Simulation summary

intermetallic LaGa<sub>6</sub> in P4/nbm, crystal structure from r2SCAN / HSE06 + Boltzmann transport with a constant mean free path (remark: not checked against measurements) / transverse orbital magnetoresistance Δρ/ρ (averaged over three axes, with field times mean free path at 100 T nm) 4.4 % / transverse orbital magnetoresistance Δρ/ρ (averaged over three axes, with field times mean free path at 1000 T nm) 97 % / longitudinal orbital magnetoresistance Δρ/ρ (averaged over three axes, with field times mean free path at 100 T nm) 0.46 % / longitudinal orbital magnetoresistance Δρ/ρ (averaged over three axes, with field times mean free path at 1000 T nm) 5.1 %
Ni6Si2B in P-62m, r2SCAN structure / r2SCAN + Boltzmann transport with a constant mean free path (remark: not checked against measurements) / transverse orbital magnetoresistance Δρ/ρ (averaged over three axes, with field times mean free path at 100 T nm) 1.1 % / transverse orbital magnetoresistance Δρ/ρ (averaged over three axes, with field times mean free path at 1000 T nm) 34 % / longitudinal orbital magnetoresistance Δρ/ρ (averaged over three axes, with field times mean free path at 100 T nm) 0.44 % / longitudinal orbital magnetoresistance Δρ/ρ (averaged over three axes, with field times mean free path at 1000 T nm) 12 %
intermetallic BaPd in Cmcm, r2SCAN-relaxed structure, a < c < b / LAK + Boltzmann transport with a constant mean free path (remark: not checked against measurements) / transverse orbital magnetoresistance Δρ/ρ (averaged over three axes, with field times mean free path at 100 T nm) 7.3 % / transverse orbital magnetoresistance Δρ/ρ (averaged over three axes, with field times mean free path at 1000 T nm) 170 % / longitudinal orbital magnetoresistance Δρ/ρ (averaged over three axes, with field times mean free path at 100 T nm) 2.5 % / longitudinal orbital magnetoresistance Δρ/ρ (averaged over three axes, with field times mean free path at 1000 T nm) 26 %
strontium platinum arsenide (SrPt<sub>2</sub>As<sub>2</sub>) in P2<sub>1</sub>/c, crystal structure from r²SCAN, cell edges b, c, a in order of increasing length / r2SCAN with spin–orbit coupling + Boltzmann transport with a constant mean free path (remark: not checked against measurements) / transverse orbital magnetoresistance Δρ/ρ (averaged over three axes, with field times mean free path at 100 T nm) 3.8 % / transverse orbital magnetoresistance Δρ/ρ (averaged over three axes, with field times mean free path at 1000 T nm) 87 % / longitudinal orbital magnetoresistance Δρ/ρ (averaged over three axes, with field times mean free path at 100 T nm) 1.9 % / longitudinal orbital magnetoresistance Δρ/ρ (averaged over three axes, with field times mean free path at 1000 T nm) 27 %